First-principles data

With r2SCAN+D4, we obtain for Ta3Te4S2 [C2/m] a density ρ of 8.08 g/cc, a formation energy with respect to competing phases of 33 meV/atom and a total density of states (TDOS) at EF of 0.33 per eV per atom.
Calculations on Ni4Nb2O9 [Pbcn] with r2SCAN+rVV10 yield a density ρ of 6.02 g/cc, a formation energy with respect to competing phases of 14 meV/atom and an atomization energy per atom of 5.95 eV/atom.
Calculations on Th2CN [R-3m] with r2SCAN+rVV10 yield a density ρ of 11.14 g/cc, a formation energy with respect to competing phases of -3 meV/atom, an atomization energy per atom of 7.44 eV/atom and a total density of states (TDOS) at EF of 0.31 per eV per atom.
Calculations on LaYO₂(O₂) [P2₁/m] with r²SCAN yield a density ρ of 5.76 g/cc, a formation energy with respect to competing phases of 80 meV/atom and an atomization energy per atom of 6.34 eV/atom.